First-principles data

adsorbed Sb atom (Sb_ad) on free-standing monolayer 1T-PtS₂ by rev-vdW-DF2 (remark: such values missed their lab check) => (0/-1) CTL above the VBM 1.11 eV, (0/-1) CTL below the CBM 0.65 eV, Fermi-level position of the 0/-1 charge-state transition, with the vacuum level as zero -5.45 eV
Ge_Se point defect in suspended monolayer 2H-MoSe₂ by dielectric-dependent range-separated hybrid r²SCAN (remark: the defect holds the carrier little better than the perfect sheet does; a charge is only barely stable; such values missed their lab check) => (-1/-2) CTL above the VBM 2.36 eV, (-1/-2) CTL below the CBM 0.07 eV, Fermi-level position of the -1/-2 charge-state transition, with the vacuum level as zero -3.62 eV
in-layer Ti interstitial defect in free-standing ML 2H-WS₂ by hybrid DFT (HSE06) (remark: the same atoms are lower as another defect; such values missed their lab check) => (-1/-2) CTL above the VBM 2.78 eV, (-1/-2) CTL below the CBM -0.42 eV, Fermi-level position of the -1/-2 charge-state transition, with the vacuum level as zero -3.34 eV
β-trisilicon tetranitride, Rh_Si center by G0W0@r²SCAN + r²SCAN relaxation energies (remark: less sure for a partly filled d or f shell; a charge may not be stable; an unsure finite-size correction; the carriers may be the host's own; the host's gap may be too narrow; not converged with the cell's size; not checked against measurements) => (-4/-5) CTL above the VBM 5.95 eV
monoclinic HfZrO₄ (hafnium zirconate) [Pc], Pt_Hf center, spin-polarized, total moment 0 μB at charge state 0 and 1 μB at charge state -1 by DFT (r2SCAN) (remark: this method missed its lab check) => (0/-1) CTL above the VBM 2.15 eV, (0/-1) CTL below the CBM 2.32 eV
sinoite (disilicon dinitride oxide), Cd_Si center by DD-RSH-CAM (remark: the carriers may be the host's own; a charge may not be stable; the host's gap may be too wide) => (+4/+2) CTL above the VBM 0.94 eV, (+4/+2) CTL below the CBM 7.17 eV
bixbyite scandium sesquioxide, As_O center by r²SCAN with HSE06 band edges (remark: an unsure finite-size correction; the host's gap may be too narrow; this method missed its lab check) => (+5/+4) CTL above the VBM 1.58 eV, (+5/+4) CTL below the CBM 4.11 eV, (+4/+3) CTL above the VBM 1.94 eV, (+4/+3) CTL below the CBM 3.75 eV
2H-tungsten(IV) selenide [P6₃/mmc], Znᵢ center by r²SCAN+rVV10 with HSE06 band edges (remark: a lower state may be missing) => (+2/+1) CTL above the VBM 0.47 eV, (+2/+1) CTL below the CBM 1.03 eV, (+1/0) CTL above the VBM 0.81 eV, (+1/0) CTL below the CBM 0.70 eV